Computed values

PET-OMAD-S (machine-learned potential) run on Mg4As2O9 (space group P-3c1, trigonal), under biaxial strain of -3.6% in the (0001) plane, other dimensions fixed finished: energy relative to the unstrained cell = 35.84 meV/atom, mean in-plane stress, positive in tension = -17.23 GPa
PW91 run on BaCaMn2O6 (space group P4/mmm, tetragonal) (remark: not the ground state) finished: largest spin moment on one atom = 2.614 μB
DFT-PBEsol run on NaZrAl4 (space group Pm, monoclinic) finished: density of states within about 0.2 eV of the Fermi level = 0.507 states/eV per atom
SevenNet-0 (machine-learned potential) run on WSi3C4 (space group P3m1, trigonal), +2.25% isotropic strain within the (0001) plane finished: energy relative to the unstrained cell = 10.80 meV/atom, mean in-plane stress, positive in tension = 6.652 GPa